Computed values

| Formula | Symmetry | System | Functional | Remark | Highest zone-center phonon frequency [cm-1] |
|---|---|---|---|---|---|
| Ir3RhTa2Ti2 | No. 69 | - | HSE | without LO-TO splitting | 273 |
| BiS2Ti | No. 187 | strained +5.4% in shear between [11-20] and [0001] | HSE | without LO-TO splitting | 408 |
| HgMoO4 | C2/c | -1.2% biaxial strain in the (100) plane | r²SCAN | without LO-TO splitting | 929 |
| V3Zn4 | No. 191 | - | HSE | without LO-TO splitting | 255 |
| MnLi5 | Cmmm | - | GGA-PBEsol | not the ground state; without LO-TO splitting | 379 |
| Ba2Cl2HgO2 | No. 12 | - | GGA-PBEsol | without LO-TO splitting | 597 |
| InIrRuTi | No. 216 | - | PET-OMAD-S (machine-learned potential) | without LO-TO splitting | 217 |
| Cd4PbSe5 | No. 44 | - | PET-MAD-S 1.6 (machine-learned potential) | without LO-TO splitting | 184 |
| BePbSn2Te4 | P2/m | - | GGA-PBEsol | without LO-TO splitting | 176 |
| Si3Ge2Sn | Imm2 | - | PET-OMat-S (machine-learned potential) | without LO-TO splitting | 440 |
| In3N2P | No. 156 | ε_[11-20] = +3%, uniaxial | GGA-PBEsol | without LO-TO splitting | 528 |
| RhAl3 | Pm-3n | - | r²SCAN | without LO-TO splitting | 588 |